Task: estimate the DFT-PBEsol result for orthorhombic IrRh₂Fe₃Pt₂ (#69) (at the lattice parameters of IrRh₂Fe₃Co₂).
Answer: mean distance to the nearest neighbour 2.557 Å and mean distance from the Pt site to its 12 nearest neighbours 2.570 Å